PET-OMat-S (machine-learned potential) predicts that a (001) slab of rock-salt indium nitride in Fm-3m (slab thickness = 9.3 Å) has a surface energy of 0.68 J/m2.
PET-OMAD-S (machine-learned potential) gives a (100) slab of Tl<sub>2</sub>PbSnTe<sub>4</sub> in C2/m (slab thickness = 14.8 Å) a surface energy of 0.33 J/m2.
PET-MAD-S 1.6 (machine-learned potential) predicts that a (010) slab of TaW<sub>3</sub>Si<sub>8</sub> in Cmmm (slab thickness = 11.8 Å) has a surface energy of 2.12 J/m2.
PBEsol predicts that a (110) slab of Heusler LiNi<sub>2</sub>Sn (slab thickness = 10.6 Å) (remark: doubtful: it includes the strain energy of another functional's geometry) has a surface energy of 1.20 J/m2.
PBE gives the (11-20) surface of In5PAs4 in R3m (4.3 Å film) (remark: doubtful: it includes the strain energy of another functional's geometry) a surface energy of 0.37 J/m2.
r2SCAN gives a (11-20) slab of Ga<sub>2</sub>NAs in P3m1 (slab thickness = 3.6 Å) (remark: doubtful: it includes the strain energy of another functional's geometry) a surface energy of 0.11 J/m2.
PW91 predicts that a (001) slab of RhCu<sub>2</sub> in I4/mmm (slab thickness = 5.5 Å) (remark: doubtful: it includes the strain energy of another functional's geometry) has a surface energy of 1.55 J/m2.
LDA gives a (001) slab of C54-titanium disilicide (slab thickness = 8.6 Å) a surface energy of 2.28 J/m2.
PBEsol gives a (11-20) slab of B<sub>2</sub>PSb in P3m1 (slab thickness = 8.7 Å) (remark: doubtful: it includes the strain energy of another functional's geometry) a surface energy of 1.00 J/m2.
rigid-ion Morse (force field) gives a (110) slab of lithium metagermanate (Li<sub>2</sub>GeO<sub>3</sub>) in Cmc2<sub>1</sub> (slab thickness = 14.3 Å) a surface energy of 0.87 J/m2.
LDA predicts that a (010) slab of ScGaAlN<sub>3</sub> in Imm2 (slab thickness = 8.8 Å) (remark: doubtful: it includes the strain energy of another functional's geometry) has a surface energy of 1.30 J/m2.
SCAN predicts that a (010) slab of In<sub>3</sub>PAsSb in Cm (slab thickness = 8.7 Å) (remark: doubtful: it includes the strain energy of another functional's geometry) has a surface energy of 0.52 J/m2.
PBEsol predicts that a (0001) slab of D019 MgCd<sub>3</sub> (slab thickness = 7.5 Å) has a surface energy of 0.58 J/m2.
PBEsol gives a (111) slab of barium (Ba) in Fm-3m (slab thickness = 14.3 Å) a surface energy of 0.35 J/m2.
PBEsol gives a (001) slab of gold (Au) (slab thickness = 10.3 Å) a surface energy of 1.18 J/m2. When Au (Fm-3m) is measured, the mean surface energy is 1.35 J/m² (solid-vapor interface).
PBE predicts that the (110) surface of zinc-blende BP in F-43m (6.4 Å film) has a surface energy of 1.93 J/m2.
PBE predicts that the (100) surface of IrPd2NiGe2 in P4/nmm (7.4 Å film) (remark: doubtful: it includes the strain energy of another functional's geometry) has a surface energy of 1.30 J/m2.
PBE predicts that the (100) surface of BaHfTe3 in Pnma (4.0 Å film) (remark: doubtful: it includes the strain energy of another functional's geometry) has a surface energy of 0.63 J/m2.
MACE-MPA-0+D3(BJ) (machine-learned potential) predicts that a (100) slab of zirconium germanate (ZrGeO<sub>4</sub>) in I-4m2 (slab thickness = 5.7 Å) has a surface energy of 0.94 J/m2.
PBE predicts that a (110) slab of zinc telluride (ZnTe) (slab thickness = 19.7 Å) has a surface energy of 0.25 J/m2. When the (110) surface of ZnTe (F-43m) is measured, the surface energy is 0.56 J/m² ((110) face, fracture energy, fracture experiments).
PBEsol predicts that a (010) slab of titanium aluminide (TiAl) in C2/m (slab thickness = 4.4 Å) has a surface energy of 2.00 J/m2.
optB88-vdW predicts that the (10-10) surface of TiPdGe in P-62m (15.1 Å film) (remark: doubtful: it includes the strain energy of another functional's geometry) has a surface energy of 1.82 J/m2.
SevenNet-l3i5 (machine-learned potential) gives a (100) slab of MgHg<sub>2</sub>Te<sub>3</sub> in I-4m2 (slab thickness = 4.6 Å) a surface energy of 0.11 J/m2.
PBEsol predicts that a (11-20) slab of NaNbSe<sub>2</sub> in P6<sub>3</sub>/mmc (slab thickness = 5.3 Å) has a surface energy of 0.94 J/m2.